First-principles data

At the MACE-MPA-0 (machine-learned potential) level, the Zn_Ga defect (site 2 of 8) in ordered GaSe0.625S0.375 (P3m1, No. 156) (1 in 24) (remark: doubtful: it includes the strain energy of another functional's geometry) shows a substitution energy of 0.52 eV. At the BEEF-vdW level, the Hf_Zr defect (9-fold site) in Ni2Zr2Si3 (P21/m, No. 11) (1 in 8) shows a substitution energy of 0.40 eV. According to MACE-MPA-0 (machine-learned potential), the Nb_Sc defect (next to 12 Al, 1 La and 3 Sc) in Al8Sc3La (P3m1, No. 156) (1 in 9) has a substitution energy of 0.88 eV. At the PBEsol level, the Zr_Ta defect in TaTiGe (I4/mmm, No. 139) (1 in 10) shows a substitution energy of 0.14 eV. According to r2SCAN, the W_Al defect in chalcopyrite silver aluminium sulfide (1 in 10) has a substitution energy of 4.44 eV. According to PET-OMat-S (machine-learned potential), the Ca_Ag defect (site 4 of 4) in HgAg4Ge2S7 (Cc, No. 9) (1 in 8) has a substitution energy of -3.06 eV. At the MACE-MPA-0 (machine-learned potential) level, the La_Ba defect in Zn2Rh2Ba (I4/mmm, No. 139) (1 in 5) shows a substitution energy of -1.13 eV. At the SCAN+rVV10 level, the I_Se defect (site 1 of 2) in Y4AsSe3 (Cmmm, No. 65) (1 in 12) (remark: doubtful: it includes the strain energy of another functional's geometry) shows a substitution energy of 2.36 eV. At the HSE06 level, the Ga_Cu defect in stannite copper zinc germanium sulfide (1 in 10) (remark: doubtful: it includes the strain energy of another functional's geometry) shows a substitution energy of 2.28 eV. At the MACE-MPA-0 (machine-learned potential) level, the Bi_Ge defect in Ta3GeN (Cmcm, No. 63) (1 in 6) shows a substitution energy of 2.82 eV. According to optB88-vdW, Sc substituting for Ba in LiBaP (P-6m2) (1 in 8) (remark: doubtful: it includes the strain energy of another functional's geometry) has a substitution energy of 1.68 eV. According to PET-OMat-S (machine-learned potential), the Sn_Se defect in rock salt cadmium selenide (1 in 16) has a substitution energy of 2.32 eV. According to PBEsol, Pd substituting for Ir in Y2IrRh (Fm-3m) (1 in 8) has a substitution energy of -0.17 eV. According to PBEsol, the Mn_Fe defect in ordered Hf0.5Zr0.5Fe2 (F-43m, No. 216) (1 in 16) has a substitution energy of 0.17 eV. According to vdW-DF-cx, the La_Ba defect (site 2 of 2) in NiBa2P (R3m, No. 160) (1 in 14) (remark: doubtful: it includes the strain energy of another functional's geometry) has a substitution energy of -0.25 eV. At the PBEsol level, Au substituting for Cu (5-fold site) in Sr2MgCu3As4 (C222) (1 in 9) shows a substitution energy of 0.23 eV.